{"formula": "Cu", "case": "(001) slab, about 14 Å thick, with Pd for the outermost Cu", "xc": "DFT-PBEsol", "average distance from each atom to its closest neighbor [angstrom]": 2.516, "thickness between the outermost atoms [angstrom]": 12.82, "substituent–host NN distance in the slab [angstrom]": 2.624}